reaction Ru(dmbd)(CO)2* → Ru(dmbd)(CO)* + CO* on Ru(0001), dmbd: 2,3-dimethylbutadiene | optB88-vdW//rev-vdW-DF2 (remark: this method puts whole depositions too far uphill) | ΔE_rxn (species adsorbed separately) -0.12 eV
reaction Ir(hfac)* → Ir(CF3C(O)CC(CF3)O)* + H* on Ir(211), hfac: hexafluoroacetylacetonate | r²SCAN+rVV10//rev-vdW-DF2 (remark: this method puts whole depositions too far uphill) | ΔE_rxn (species adsorbed separately) -0.14 eV
GaN (101̄0) surface, otherwise clean, reaction CH3* + H* → CH2* + H2(g) (elimination from an adsorbed fragment; the group's H leaves with the other site's H) at two bonded surface atoms (Ga-CH3 and N-H), 1.32 nm² simulation cell | rev-vdW-DF2//r²SCAN+rVV10 (remark: not checked against measurements; other bonds change too) | E_rxn to fully separated products 2.40 eV | energy of reaction to the adsorbed products (desorption not included) 2.35 eV | desorption energy of the gaseous product 0.06 eV
*Mo(NH₂)I → *MoI + *NH₂ on β-Mo₂N(001) (Mo/N-terminated) | RPBE//rev-vdW-DF2 (remark: this method puts whole depositions too far uphill; the program warned about an electronic state) | ΔE_rxn (species adsorbed separately) 0.91 eV
reaction Rh(Me-amd)(CO)2* → Rh(CH3NC(CH2)NCH3)(CO)2* + H* on Si-terminated MnP-type RhSi(011) (axes b < a < c), Me-amd: N,N'-dimethylacetamidinate | optB88-vdW//rev-vdW-DF2 (remark: this method puts whole depositions too far uphill) | ΔE_rxn (species adsorbed separately) 0.12 eV
amorphous SiO₂ with a surface OH concentration of 4.1 per nm², reaction O-H* + O-MoOCl3* → (O)2MoOCl2* + HCl (later ligand exchange; following O-H* + MoOCl4 → O-MoOCl3* + HCl; the grafted Mo is bonded to one O and one OH of the surface), 1.45 nm² simulation cell | HSE06-D3(BJ)//r²SCAN+rVV10 (remark: not checked against measurements; one patch of a glass that a learned potential made) | E_rxn to fully separated products 0.59 eV | energy of reaction to the adsorbed products (desorption not included) 0.31 eV | desorption energy of the gaseous product 0.27 eV
reaction Cu(dmap)* → Cu(CH3N(CH3)CH2CH(CH2)O)* + H* on Al-terminated θ-CuAl2(001), dmap: 1-dimethylamino-2-propoxide | r²SCAN+rVV10//rev-vdW-DF2 (remark: this method puts whole depositions too far uphill) | ΔE_rxn (species adsorbed separately) 0.29 eV
surface step CH₃N(CH₃)CH₂C(CH₃)(O)O* + O* → CH₃N(CH₂)CH₂C(CH₃)(O)O* + OH* on the (111) face of copper | optB88-vdW//rev-vdW-DF2 (remark: not checked against measurements) | ΔE_rxn (species adsorbed separately) 0.12 eV